Calculated properties

gaseous TiS, name: titanium monosulfide by binary-encounter-Bethe (BEB) theory on G0W0 levels//ωB97X-D3(BJ) (remark: not checked against measurements) -> total electron impact ionisation cross-section at 8 eV 0.108 Å², total electron impact ionisation cross-section at 10 eV 1.07 Å², total electron impact ionisation cross-section at 12 eV 2.53 Å², total electron impact ionisation cross-section at 15 eV 4.34 Å², total electron impact ionisation cross-section at 20 eV 6.44 Å², total electron impact ionisation cross-section at 30 eV 8.73 Å²
gaseous YS, name: yttrium monosulfide by binary-encounter-Bethe (BEB) theory on G0W0 levels//ωB97X-D3(BJ) (remark: not checked against measurements) -> total electron impact ionisation cross-section at 8 eV 0.494 Å², total electron impact ionisation cross-section at 10 eV 2.27 Å², total electron impact ionisation cross-section at 12 eV 4.24 Å², total electron impact ionisation cross-section at 15 eV 6.50 Å², total electron impact ionisation cross-section at 20 eV 8.89 Å², total electron impact ionisation cross-section at 30 eV 11.1 Å²